{"formula": "dirubidium trisulfide", "sg": "Cmc2₁", "xc": "r2SCAN+rVV10", "magnetization M [μB per atom]": 0.00}
{"formula": "Sn₂MnLi₄Se₇", "sg": "Cc", "xc": "r²SCAN", "magnetization M [μB per atom]": 0.00}
{"formula": "RuBe4", "sg": "Cmcm", "xc": "r²SCAN", "magnetization M [μB per atom]": 0.00}
{"formula": "HfCuCsTe₃", "sg": "P2₁/m", "xc": "r²SCAN", "magnetization M [μB per atom]": 0.00}
{"formula": "TlAsO4", "sg": "I41/a", "xc": "r2SCAN+rVV10", "magnetization M [μB per atom]": 0.00}
{"formula": "dipotassium ditungstate", "sg": "P2₁/c", "xc": "r²SCAN", "magnetization M [μB per atom]": 0.00}
{"formula": "BiIn₂P", "sg": "I-42d", "xc": "r2SCAN+rVV10", "magnetization M [μB per atom]": 0.00}
{"formula": "Sr₄Ba₃O₇", "sg": "R-3m", "xc": "r²SCAN", "magnetization M [μB per atom]": 0.00}